First-principles data

[evGW0@r2SCAN] monoclinic LiYBaSe3 (P21/m): calculated band gap = 2.73 eV
[HSE06+D3(BJ)] triclinic C7H6ClNO4S (P-1), -0.5% uniaxial strain along [001] (remark: doubtful: the cell may not be fully relaxed): calculated band gap = 3.65 eV
[HSE12s] Mg4SSe2Te (C222), -0.8% uniaxial strain along [001]: calculated band gap = 3.21 eV
[CAM-B3LYP] PbCdSe2 (P3m1), at 8 GPa: calculated band gap = 3.05 eV
[DD-RSH-CAM] monoclinic IrSbP (P21/c), +1.6% biaxial strain in the (001) plane: calculated band gap = 1.22 eV
[HSE06] trigonal Nb3VC2N2 (P3m1): calculated band gap = 0.00 eV
[LDA] GaB3N2P2, sheet, +2% uniaxial strain in its plane, at right angles to a shortest lattice vector, other dimensions held: calculated band gap = 1.57 eV
[PBEsol0] Cu2CaSiS3Se (Cm): calculated band gap = 3.32 eV
[rVV10] cubic SiH4 (monosilane) (I-43m), -2.4% biaxial strain in the (111) plane: calculated band gap = 6.36 eV
[r2SCAN] orthorhombic In2AsP (Pmc21): calculated band gap = 0.58 eV
[r2SCAN] tetragonal In2LiSc (P4/mmm): calculated band gap = 0.00 eV
[HSE06] orthorhombic GdGaO3 (Cmcm): calculated band gap = 4.94 eV
[r2SCAN] monoclinic MoNb2O8 (C2/m): calculated band gap = 0.15 eV
[evGW@r2SCAN] hexagonal La2RbTlO4 (P-6m2): calculated band gap = 3.61 eV
[r2SCAN+D3(BJ)] triclinic C20H17ClN2O4 (P1), at 8 GPa: calculated band gap = 3.05 eV
[HSE06] Cu4ZnCdSi2S4Se4 (P1), -0.5% uniaxial strain along [010]: calculated band gap = 1.96 eV
[rev-vdW-DF2] tetragonal Pd4S (tetrapalladium sulfide) (P-421c): calculated band gap = 0.00 eV
[PBEsol] Sr2ZrSnO6 (Fm-3m): calculated band gap = 4.17 eV
[HSE06] orthorhombic PtLaGeSi (Cmcm): calculated band gap = 0.00 eV
[r2SCAN0] triclinic C16Co2F24Se8 (P-1): calculated band gap = 1.66 eV
[HSE06+D3(BJ)] orthorhombic ZrSe3 (zirconium triselenide) (Cmcm), at 1 GPa: calculated band gap = 0.90 eV [measured: ZrSe3 (ZrSe3 type, P21/m) at ambient pressure: optical gap 1.2 eV (optical absorption)]
[TM] tetragonal In3Rh2Ru (I4/mmm), +2.25% biaxial strain in the (001) plane, other dimensions held: calculated band gap = 0.00 eV
[TM] hexagonal MoWN2 (P-6m2): calculated band gap = 0.00 eV
[HSE06] tetragonal Ag2BeF4 (I-42m): calculated band gap = 3.33 eV